formula, space group, case, theory, remark, result
KScS2, "R-3m, no. 166", "substitutional As on the S site, 1/14 substitution", r²SCAN, -, computed widest gap near the Fermi level 1.500 eV; computed gap between filled and empty levels 0.000 eV
Pb2Cd2SnSe5, "R-3m, no. 166", -, HSEsol, -, computed band gap 0.79 eV
ZrSeTe, "P2_1/m, no. 11", -, r²SCAN+D3(BJ), -, formation energy -1.31 eV per atom
(010) ZrTiPt2Si2 surface, "Pmc2_1, no. 26", film 7.4 angstroms in thickness, LDA (VWN), doubtful: it includes the strain energy of another functional's geometry, surface energy 2.59 J/m²
La2InBi5, "Cmmm, no. 65", "substitutional Ge on the In site, 1/4 substitution", BEEF-vdW, -, density of states within about 0.4 eV of the Fermi level 0.613 states/eV per atom
CaNbRh2, P4/mmm, "(110) surface, 6.7 Å film", HSE06, -, work function 3.64 eV
Hf3Rh2In3, "P31m, no. 157", "neutral Rh-on-Hf antisite defect, cell size N_atoms = 48", HISS, -, density of states within about 0.4 eV of the Fermi level 0.332 states/eV per atom
(10-10) 2H delafossite silver aluminum oxide surface, -, film 7.5 angstroms in thickness, HISS, -, computed smallest direct gap 4.410 eV
(100) RbLi2F3 surface, "I4/mmm, no. 139", film 5.8 angstroms in thickness, WC, doubtful: it includes the strain energy of another functional's geometry, surface energy 0.40 J/m²
(10-10) Ta2IrAl3 surface, "P6_3/mmc, no. 194", film 13.3 angstroms in thickness, r²SCAN, -, density of states within about 0.2 eV of the Fermi level 0.465 states/eV per atom
TiMn2Al, "P4/mmm, no. 123", "substitutional Cu on the Mn site, 1/16 substitution", SOGGA, -, density of states within about 0.4 eV of the Fermi level 0.713 states/eV per atom; spin polarisation near the Fermi level -51.50 %; net spin moment of the cell 19.83 μB; largest spin moment on one atom 1.847 μB
Ni3Sn, P63/mmc, "Ta substituting for Ni, 1 in 18", r²SCAN, -, lattice constant a 5.320 Å; lattice constant c 4.255 Å; mean distance from the doped site to its 12 nearest neighbours 2.677 Å; change in volume per atom 3.382 %
TaWS3Se, "Pm, no. 6", "neutral H interstitial, cell size N_atoms = 24", r²SCAN+D3(BJ), -, largest shift of a host atom 0.045 Å
Mg3Pt2PdGa3, "P-62m, no. 189", -, r²SCAN, -, formation energy -0.68 eV per atom
TiMo2Si3Ge3, "C2, no. 5", -, r²SCAN, -, mean distance from Ge to its 10 nearest neighbours 2.686 Å; mean distance from Si to its 10 nearest neighbours 2.685 Å
Zr2Mo2SiGe, P21/m, -, PBEsol, -, volume 16.8 Å³ per atom